DFT results

PoBiBr [P3m1], uniaxial strain ε = +1% along [11-20] by HSE06+D3 -> onset of strong absorption (10 per μm) 2.176 eV, reflectance at 589 nm 35.92 %, refractive index at 589 nm 3.947, extinction coefficient at 589 nm 0.406, refractive index at 193 nm 0.630, extinction coefficient at 193 nm 1.657
CdZnPbO₄ [P2/m], fixed CdZnSnO₄ cell by PBEsol -> onset of strong absorption (10 per μm) 2.224 eV, reflectance at 589 nm 20.57 %, refractive index at 589 nm 2.580, extinction coefficient at 589 nm 0.421, refractive index at 193 nm 2.255, extinction coefficient at 193 nm 1.125
chalcopyrite CuBSe₂ [I-42d] by GW (G₀W₀@HSE06) -> onset of strong absorption (10 per μm) 3.362 eV, reflectance at 589 nm 25.68 %, refractive index at 589 nm 3.054, extinction coefficient at 589 nm 0.000, refractive index at 193 nm 2.622, extinction coefficient at 193 nm 1.150
YGeTaO₆ [P312], under biaxial strain of -2% in the (0001) plane by r2SCAN -> onset of strong absorption (10 per μm) 4.902 eV, reflectance at 589 nm 12.40 %, refractive index at 589 nm 2.087, extinction coefficient at 589 nm 0.000, refractive index at 193 nm 2.067, extinction coefficient at 193 nm 0.770
Rb2KYF6 [Fm-3m] by HSE06 -> onset of strong absorption (10 per μm) 9.669 eV, reflectance at 589 nm 2.609 %, refractive index at 589 nm 1.385, extinction coefficient at 589 nm 0.000, refractive index at 193 nm 1.452, extinction coefficient at 193 nm 0.000
ordered Mg₂Sn₀.₅Si₀.₅O₄ [P3m1] by DD-r²SCANH -> onset of strong absorption (10 per μm) 7.077 eV, reflectance at 589 nm 5.636 %, refractive index at 589 nm 1.623, extinction coefficient at 589 nm 0.000, refractive index at 193 nm 1.846, extinction coefficient at 193 nm 0.000
YLuC₃N₆ [Cm] by r2SCAN -> onset of strong absorption (10 per μm) 4.176 eV, reflectance at 589 nm 14.88 %, refractive index at 589 nm 2.256, extinction coefficient at 589 nm 0.000, refractive index at 193 nm 2.338, extinction coefficient at 193 nm 1.440
SrN₆ [P2₁/m] by HSE06 -> onset of strong absorption (10 per μm) 5.632 eV, reflectance at 589 nm 10.16 %, refractive index at 589 nm 1.935, extinction coefficient at 589 nm 0.000, refractive index at 193 nm 3.282, extinction coefficient at 193 nm 1.502